Q: What does DFT (PBEsol) give for MgHfN2 in #156 ((11-20) plane strained biaxially by -1.5%)?
A: The volume is 12 Å³/atom.

Task: estimate the DFT-LDA result for La4Tl2O in #139.
Answer: volume 28 Å³/atom

Task: estimate the DFT (r2SCAN) result for ordered LiGaS1.5Te0.5 in #5.
Answer: volume 22 Å³/atom

Q: What does PET-MAD-S 1.6+D3(BJ) (machine-learned potential) give for ZnAl3AsSe4 in #1?
A: The volume is 24 Å³/atom.

Task: estimate the DFT (r2SCAN) result for Ti4MnAu3 in #123.
Answer: volume 16 Å³/atom

Task: estimate the rVV10 result for ordered MoReS2.5Te0.5Se in #6 (+0.5% uniaxial deformation along [100]).
Answer: volume 20 Å³/atom

Task: estimate the r²SCAN+D3(BJ)-ATM result for Ti3N2O in #12.
Answer: volume 10 Å³/atom

Task: estimate the MACE-MPA-0 (machine-learned potential) result for Nb5Pb in Cmmm (+0.5% biaxial strain in the (010) plane).
Answer: volume 19 Å³/atom

Q: What does DFT (PBEsol) give for Mn3CoMoGe3 in #182?
A: The volume is 14 Å³/atom.

Task: estimate the MACE-MPA-0 (machine-learned potential) result for Rb2AgRuF6 in Fm-3m.
Answer: volume 18 Å³/atom

Q: What does PET-OMat-S (machine-learned potential) give for Ti6Nb3FeIr2 in #65?
A: The volume is 16 Å³/atom.

Q: What does MACE-MPA-0 (machine-learned potential) give for Ba5YC6 in #12?
A: The volume is 25 Å³/atom.